Calculated properties

We ran r2SCAN on a substitutional gallium impurity at the germanium site (GaGe) in cubic lutetium pyrogermanate (site fraction 1/8) and found that its unit cell dimension a is 9.835 Å, its average of the 6 shortest interatomic distances from the doping site is 1.966 Å and its change in cell volume per atom is 0.616 %.
When Co4Ni3 (P63/m) is calculated with r2SCAN, the unit cell dimension a is 6.550 Å, the c-axis lattice parameter is 3.989 Å, the ρ_calc is 9.226 g/cm3, the average distance from each atom to its closest neighbor is 2.449 Å and the shortest interatomic distance d_min is 2.448 Å.
When a substitutional tin impurity at the magnesium site (SnMg) in Sr2MgAg (P4/mmm) (site fraction 1/8) is calculated with r2SCAN, the unit cell dimension a is 3.972 Å, the c-axis lattice parameter is 8.305 Å, the average of the 14 shortest interatomic distances from the doping site is 3.765 Å and the change in cell volume per atom is -0.840 %.
We ran r2SCAN on a substitutional sulfur impurity at the selenium site (SSe) (site 2 of 3) in Cd2SeTe (Pmm2) (site fraction 1/6) and found that its unit cell dimension a is 4.489 Å, its unit-cell parameter b is 4.488 Å, its c-axis lattice parameter is 18.82 Å, its average of the 4 shortest interatomic distances from the doping site is 2.585 Å and its change in cell volume per atom is -1.028 %.